We ran HSE06 ΔSCF on r2SCAN+rVV10 geometries on a surface Si atom (bonded to 4 Si, and to Ti of the adsorbate; 1.6 Å below the adsorbate-free surface's top heavy atom) beside reacted TiI4 (split into I3Ti (on Si) and I (on Si)) on bare Si(100), with buckled dimers (p(2×2)) (coverage 0.85 per nm²) (remark: its lab check passed, but had no case like this; other products may be lower) and found that its Si 2p3/2 XPS peak position on a binding-energy scale zeroed at the adsorbate-free surface's vacuum level and calibrated with one measured line is 104.28 eV and its E_B(Si 2p3/2) − E_B(substrate Si 2p3/2) is -0.01 eV. We ran PBEsol ΔSCF on r2SCAN+rVV10 geometries on a surface Si atom (bonded to 4 Ni, and to O of the adsorbate; level with the adsorbate-free surface's top heavy atom) beside intact adsorbed O2 on bare (010) surface of NiSi (space group Pnma, b < a and b < c) (coverage 0.89 per nm²) (remark: its lab check passed, but had no case like this; the thin slab distorts; the surface is metastable, as it has a lower form; at best metastable, as a reacted form is lower) and found that its E_B(Si 2p3/2) (E_F = 0, calibrated to one experimental line) is 99.77 eV and its E_B(Si 2p3/2) − E_B(substrate Si 2p3/2) is 0.00 eV. We ran PBEsol ΔSCF on r2SCAN+rVV10 geometries on a Si atom (in H5Si2; bonded to 2 H and Si, and to O of the surface) of reacted Si2H6 (split into H5Si2 (on O) and H (on Si)) on dried a-SiO2 slab with a free OH coverage of 1.4 nm⁻² and strained Si exposed at the surface (coverage 0.69 per nm²) (remark: its lab check passed, but had no case like this; one small patch, and a learned potential made the glass; the surface is metastable, as it has a lower form; other products may be lower) and found that its Si 2p3/2 XPS peak position on a binding-energy scale zeroed at the adsorbate-free surface's vacuum level and calibrated with one measured line is 106.63 eV and its E_B(Si 2p3/2) − E_B(substrate Si 2p3/2) is -1.94 eV. We ran RPBE ΔSCF on r2SCAN+rVV10 geometries on a surface Si atom (bonded to 3 Co and 3 Si, and to O of the adsorbate; 0.1 Å below the adsorbate-free surface's top heavy atom) beside reacted acetic acid (split into C2H3O (on Co and Si) and OH (on Si)) on clean Si-Co-Si trilayer-terminated CoSi2(111) (coverage 0.91 per nm²) (remark: its lab check passed, but had no case like this; other products may be lower) and found that its E_B(Si 2p3/2) (E_F = 0, calibrated to one experimental line) is 99.79 eV and its E_B(Si 2p3/2) − E_B(substrate Si 2p3/2) is 0.29 eV. We ran PBEsol ΔSCF on r2SCAN+rVV10 geometries on a Si atom (in H5Si2; bonded to 3 H and Si) of reacted Si2H6 (split into H5Si2 (on O) and H (on Al)) on bare α-Al2O3 (0001) substrate (coverage 0.73 per nm²) (remark: its lab check passed, but had no case like this; other products may be lower) and found that its Si 2p3/2 XPS peak position on a binding-energy scale zeroed at the adsorbate-free surface's vacuum level and calibrated with one measured line is 106.20 eV. We ran PBEsol ΔSCF on r2SCAN+rVV10 geometries on a surface Si atom (bonded to 4 N; 3.6 Å below the adsorbate-free surface's top heavy atom) beside intact adsorbed Sn(NMe2)4 on amorphous Si3N4 bearing 4.3 NH2 groups and 4.3 NH groups per square nanometer (coverage 0.86 per nm²) (remark: its lab check passed, but had no case like this; one small patch, and a learned potential made the glass; the surface is metastable, as it has a lower form; partly dissociated, with a bond stretched by over 18%; a bond of the surface opens) and found that its Si 2p3/2 XPS peak position on a binding-energy scale zeroed at the adsorbate-free surface's vacuum level and calibrated with one measured line is 105.12 eV and its E_B(Si 2p3/2) − E_B(substrate Si 2p3/2) is 0.01 eV.